Computed values

Q: What does r²SCAN + Boltzmann transport with a constant mean free path give for AuLi<sub>2</sub>Sn [F-43m] (at the r2SCAN equilibrium geometry) (remark: not checked against measurements)?
A: The transverse orbital magnetoresistance Δρ/ρ (averaged over three axes, with field times mean free path at 100 T nm) is 0.67 %, the transverse orbital magnetoresistance Δρ/ρ (averaged over three axes, with field times mean free path at 1000 T nm) is 22 %, the longitudinal orbital magnetoresistance Δρ/ρ (averaged over three axes, with field times mean free path at 100 T nm) is 0.70 % and the longitudinal orbital magnetoresistance Δρ/ρ (averaged over three axes, with field times mean free path at 1000 T nm) is 18 %.

Q: What does r²SCAN + Boltzmann transport with a constant mean free path give for LaPdSb [P63/mmc] (r2SCAN structure) (remark: not checked against measurements; without dispersion, so weakly bound layers or chains may lie too far apart; its Fermi surface is small, so slight doping could change this greatly)?
A: The transverse orbital magnetoresistance Δρ/ρ (averaged over three axes, with field times mean free path at 100 T nm) is 2.7 %, the transverse orbital magnetoresistance Δρ/ρ (averaged over three axes, with field times mean free path at 1000 T nm) is 110 %, the longitudinal orbital magnetoresistance Δρ/ρ (averaged over three axes, with field times mean free path at 100 T nm) is 0.37 % and the longitudinal orbital magnetoresistance Δρ/ρ (averaged over three axes, with field times mean free path at 1000 T nm) is 4.3 %.

Q: What does HSE06 + Boltzmann transport with a constant mean free path give for Ag<sub>5</sub>RbSe<sub>3</sub> [P4/nbm] (at the r2SCAN equilibrium geometry) (remark: not checked against measurements; its Fermi surface is small, so slight doping could change this greatly)?
A: The transverse orbital magnetoresistance Δρ/ρ (averaged over three axes, with field times mean free path at 100 T nm) is 4.6 %, the transverse orbital magnetoresistance Δρ/ρ (averaged over three axes, with field times mean free path at 1000 T nm) is 240 %, the longitudinal orbital magnetoresistance Δρ/ρ (averaged over three axes, with field times mean free path at 100 T nm) is 0.51 % and the longitudinal orbital magnetoresistance Δρ/ρ (averaged over three axes, with field times mean free path at 1000 T nm) is 8.0 %.

Task: estimate the LAK + Boltzmann transport with a constant mean free path result for C<sub>4</sub>RuSc<sub>3</sub> [C2/m] (r2SCAN-relaxed structure, b < c < a) (remark: not checked against measurements).
Answer: transverse orbital magnetoresistance Δρ/ρ (averaged over three axes, with field times mean free path at 100 T nm) 2.0 %, transverse orbital magnetoresistance Δρ/ρ (averaged over three axes, with field times mean free path at 1000 T nm) 53 %, longitudinal orbital magnetoresistance Δρ/ρ (averaged over three axes, with field times mean free path at 100 T nm) 0.95 % and longitudinal orbital magnetoresistance Δρ/ρ (averaged over three axes, with field times mean free path at 1000 T nm) 16 %

Task: estimate the r²SCAN + Boltzmann transport with a constant mean free path result for AlLuPd [P-62m] (at the r2SCAN equilibrium geometry) (remark: not checked against measurements).
Answer: transverse orbital magnetoresistance Δρ/ρ (averaged over three axes, with field times mean free path at 100 T nm) 2.4 %, transverse orbital magnetoresistance Δρ/ρ (averaged over three axes, with field times mean free path at 1000 T nm) 57 %, longitudinal orbital magnetoresistance Δρ/ρ (averaged over three axes, with field times mean free path at 100 T nm) 1.3 % and longitudinal orbital magnetoresistance Δρ/ρ (averaged over three axes, with field times mean free path at 1000 T nm) 25 %

Q: What does r²SCAN + Boltzmann transport with a constant mean free path give for PdSbTe [P2<sub>1</sub>3] (at the r2SCAN equilibrium geometry) (remark: not checked against measurements)?
A: The transverse orbital magnetoresistance Δρ/ρ (averaged over three axes, with field times mean free path at 100 T nm) is 1.3 %, the transverse orbital magnetoresistance Δρ/ρ (averaged over three axes, with field times mean free path at 1000 T nm) is 47 %, the longitudinal orbital magnetoresistance Δρ/ρ (averaged over three axes, with field times mean free path at 100 T nm) is 0.81 % and the longitudinal orbital magnetoresistance Δρ/ρ (averaged over three axes, with field times mean free path at 1000 T nm) is 32 %.

Task: estimate the LAK + Boltzmann transport with a constant mean free path result for ZrBeSi [P63/mmc] (r2SCAN structure) (remark: not checked against measurements).
Answer: transverse orbital magnetoresistance Δρ/ρ (averaged over three axes, with field times mean free path at 100 T nm) 9.8 %, transverse orbital magnetoresistance Δρ/ρ (averaged over three axes, with field times mean free path at 1000 T nm) 180 %, longitudinal orbital magnetoresistance Δρ/ρ (averaged over three axes, with field times mean free path at 100 T nm) 6.4 % and longitudinal orbital magnetoresistance Δρ/ρ (averaged over three axes, with field times mean free path at 1000 T nm) 66 %

Task: estimate the LAK + Boltzmann transport with a constant mean free path result for CaP<sub>2</sub>Ru<sub>2</sub> [I4/mmm] (at the r2SCAN equilibrium geometry) (remark: not checked against measurements).
Answer: transverse orbital magnetoresistance Δρ/ρ (averaged over three axes, with field times mean free path at 100 T nm) 0.36 %, transverse orbital magnetoresistance Δρ/ρ (averaged over three axes, with field times mean free path at 1000 T nm) 14 %, longitudinal orbital magnetoresistance Δρ/ρ (averaged over three axes, with field times mean free path at 100 T nm) 0.13 % and longitudinal orbital magnetoresistance Δρ/ρ (averaged over three axes, with field times mean free path at 1000 T nm) 5.4 %

Q: What does PBEsol + Boltzmann transport with a constant mean free path give for Ba2Bi [I4/mmm] (r2SCAN structure) (remark: not checked against measurements; without dispersion, so weakly bound layers or chains may lie too far apart)?
A: The transverse orbital magnetoresistance Δρ/ρ (averaged over three axes, with field times mean free path at 100 T nm) is 4.1 %, the transverse orbital magnetoresistance Δρ/ρ (averaged over three axes, with field times mean free path at 1000 T nm) is 100 %, the longitudinal orbital magnetoresistance Δρ/ρ (averaged over three axes, with field times mean free path at 100 T nm) is 2.4 % and the longitudinal orbital magnetoresistance Δρ/ρ (averaged over three axes, with field times mean free path at 1000 T nm) is 32 %.

Q: What does r²SCAN with spin–orbit coupling + Boltzmann transport with a constant mean free path give for MgZn2-type CdCu<sub>2</sub> (at the r2SCAN equilibrium geometry) (remark: not checked against measurements)?
A: The transverse orbital magnetoresistance Δρ/ρ (averaged over three axes, with field times mean free path at 100 T nm) is 4.7 %, the transverse orbital magnetoresistance Δρ/ρ (averaged over three axes, with field times mean free path at 1000 T nm) is 76 %, the longitudinal orbital magnetoresistance Δρ/ρ (averaged over three axes, with field times mean free path at 100 T nm) is 2.4 % and the longitudinal orbital magnetoresistance Δρ/ρ (averaged over three axes, with field times mean free path at 1000 T nm) is 32 %.

Q: What does LAK + Boltzmann transport with a constant mean free path give for In<sub>8</sub>IrLa<sub>2</sub> [P4/mmm] (at the r2SCAN equilibrium geometry) (remark: not checked against measurements)?
A: The transverse orbital magnetoresistance Δρ/ρ (averaged over three axes, with field times mean free path at 100 T nm) is 3.2 %, the transverse orbital magnetoresistance Δρ/ρ (averaged over three axes, with field times mean free path at 1000 T nm) is 66 %, the longitudinal orbital magnetoresistance Δρ/ρ (averaged over three axes, with field times mean free path at 100 T nm) is 1.8 % and the longitudinal orbital magnetoresistance Δρ/ρ (averaged over three axes, with field times mean free path at 1000 T nm) is 23 %.

Q: What does HSE06 + Boltzmann transport with a constant mean free path give for L11 PtCu [R-3m] (r2SCAN structure) (remark: not checked against measurements)?
A: The transverse orbital magnetoresistance Δρ/ρ (averaged over three axes, with field times mean free path at 100 T nm) is 0.47 %, the transverse orbital magnetoresistance Δρ/ρ (averaged over three axes, with field times mean free path at 1000 T nm) is 18 %, the longitudinal orbital magnetoresistance Δρ/ρ (averaged over three axes, with field times mean free path at 100 T nm) is 0.055 % and the longitudinal orbital magnetoresistance Δρ/ρ (averaged over three axes, with field times mean free path at 1000 T nm) is 2.3 %.

Q: What does r²SCAN + Boltzmann transport with a constant mean free path give for Mg<sub>2</sub>Pb [Pnma] (relaxed using the r2SCAN functional, b the shortest axis and c the longest) (remark: not checked against measurements)?
A: The transverse orbital magnetoresistance Δρ/ρ (averaged over three axes, with field times mean free path at 100 T nm) is 3.1 %, the transverse orbital magnetoresistance Δρ/ρ (averaged over three axes, with field times mean free path at 1000 T nm) is 74 %, the longitudinal orbital magnetoresistance Δρ/ρ (averaged over three axes, with field times mean free path at 100 T nm) is 1.0 % and the longitudinal orbital magnetoresistance Δρ/ρ (averaged over three axes, with field times mean free path at 1000 T nm) is 9.8 %.

Q: What does r²SCAN + Boltzmann transport with a constant mean free path give for Ni<sub>11</sub>Zr<sub>9</sub> [I4/m] (at the r2SCAN equilibrium geometry) (remark: not checked against measurements)?
A: The transverse orbital magnetoresistance Δρ/ρ (averaged over three axes, with field times mean free path at 100 T nm) is 4.8 %, the transverse orbital magnetoresistance Δρ/ρ (averaged over three axes, with field times mean free path at 1000 T nm) is 120 %, the longitudinal orbital magnetoresistance Δρ/ρ (averaged over three axes, with field times mean free path at 100 T nm) is 2.5 % and the longitudinal orbital magnetoresistance Δρ/ρ (averaged over three axes, with field times mean free path at 1000 T nm) is 34 %.

Q: What does PBEsol + Boltzmann transport with a constant mean free path give for B<sub>2</sub>Co<sub>2</sub>La [I4/mmm] (at the r2SCAN equilibrium geometry) (remark: not checked against measurements)?
A: The transverse orbital magnetoresistance Δρ/ρ (averaged over three axes, with field times mean free path at 100 T nm) is 0.71 %, the transverse orbital magnetoresistance Δρ/ρ (averaged over three axes, with field times mean free path at 1000 T nm) is 19 %, the longitudinal orbital magnetoresistance Δρ/ρ (averaged over three axes, with field times mean free path at 100 T nm) is 0.33 % and the longitudinal orbital magnetoresistance Δρ/ρ (averaged over three axes, with field times mean free path at 1000 T nm) is 10 %.

Task: estimate the r²SCAN with spin–orbit coupling + Boltzmann transport with a constant mean free path result for LaPt5 [P6/mmm] (r2SCAN structure) (remark: not checked against measurements).
Answer: transverse orbital magnetoresistance Δρ/ρ (averaged over three axes, with field times mean free path at 100 T nm) 2.6 %, transverse orbital magnetoresistance Δρ/ρ (averaged over three axes, with field times mean free path at 1000 T nm) 57 %, longitudinal orbital magnetoresistance Δρ/ρ (averaged over three axes, with field times mean free path at 100 T nm) 1.3 % and longitudinal orbital magnetoresistance Δρ/ρ (averaged over three axes, with field times mean free path at 1000 T nm) 20 %